Simulation summary

[GGA-PBEsol] CaCuSe2 in P4/mmm: mean carrier speed at the Fermi energy = 6.933 10⁵ m/s
[DFT-LDA] L12 trinickel silicide: mean carrier speed at the Fermi energy = 1.550 10⁵ m/s
[PW91] LaAlSi in P-6m2, no. 187: mean carrier speed at the Fermi energy = 4.112 10⁵ m/s
[DFT-LDA] Ru3Ag in P4/mmm, no. 123 (remark: doubtful): mean carrier speed at the Fermi energy = 3.803 10⁵ m/s
[GGA-PBE] D022 vanadium trialuminide, +4.5% [110] uniaxial strain: mean carrier speed at the Fermi energy = 2.013 10⁵ m/s, elastic strain energy = 22.93 meV/atom, longitudinal stress in uniaxial tension (+) or compression (−) = 10.40 GPa
[GGA-PBE] WMoGe in P3m1, no. 156: mean carrier speed at the Fermi energy = 3.008 10⁵ m/s
[GGA-PBE] L1₁-ordered PtCu, +3% [0001] uniaxial strain: mean carrier speed at the Fermi energy = 7.655 10⁵ m/s, elastic strain energy = 8.261 meV/atom
[DFT-LDA] L12 TiPd3 in Pm-3m: mean carrier speed at the Fermi energy = 2.577 10⁵ m/s
[r²SCAN] CaGe in Cmcm, no. 63 (remark: doubtful): mean carrier speed at the Fermi energy = 4.028 10⁵ m/s
[PW91] RuNi in P4/mmm, no. 123 (remark: doubtful): mean carrier speed at the Fermi energy = 3.699 10⁵ m/s
[r²SCAN] ordered Hf0.5Zr0.5N in P-6m2, no. 187 (remark: doubtful): mean carrier speed at the Fermi energy = 4.688 10⁵ m/s
[GGA-PBE] alpha-zirconium in P6_3/mmc, no. 194, under uniaxial strain of +2.4% in the [11-20] direction, other dimensions fixed (remark: doubtful): mean carrier speed at the Fermi energy = 2.906 10⁵ m/s
[GGA-PBE] 4H-Ag in P63/mmc, started as P63/mmc (remark: doubtful): mean carrier speed at the Fermi energy = 13.39 10⁵ m/s, total energy with respect to the face-centered cubic phase = -2.08 meV/atom
[r²SCAN] LaIn3 in Pm-3m, no. 221 (remark: doubtful): mean carrier speed at the Fermi energy = 7.315 10⁵ m/s
[optB88-vdW] ordered Ta0.5Nb0.5P in P4/mmm, no. 123 (remark: doubtful): mean carrier speed at the Fermi energy = 6.284 10⁵ m/s
[GGA-PBE] RuPtAgTa in F-43m, no. 216: mean carrier speed at the Fermi energy = 4.722 10⁵ m/s
[GGA-PBEsol] LaPb3 in Pm-3m, no. 221 (remark: doubtful): mean carrier speed at the Fermi energy = 5.219 10⁵ m/s
[r²SCAN] ZrTaCu2 in P-6m2 (remark: doubtful): mean carrier speed at the Fermi energy = 3.423 10⁵ m/s
[SCAN] CuIr in P-6m2, no. 187 (remark: doubtful): mean carrier speed at the Fermi energy = 3.133 10⁵ m/s
[r²SCAN] CrB-type calcium monosilicide (remark: doubtful): mean carrier speed at the Fermi energy = 3.564 10⁵ m/s
[GGA-PBEsol] niccolite (nickel monoarsenide), (0001)-plane biaxial strain: -1% (remark: doubtful): mean carrier speed at the Fermi energy = 5.610 10⁵ m/s
[optB86b-vdW] L12 PdCu3 in Pm-3m, no. 221, +1.6% equibiaxial strain in (001), other strain components zero (remark: doubtful): mean carrier speed at the Fermi energy = 6.863 10⁵ m/s
[r²SCAN] L12 LuPt3 in Pm-3m, no. 221 (remark: doubtful): mean carrier speed at the Fermi energy = 4.136 10⁵ m/s
[GGA-PBE] hexagonal nickel monoantimonide, pressurized to 5 GPa (remark: doubtful): mean carrier speed at the Fermi energy = 6.451 10⁵ m/s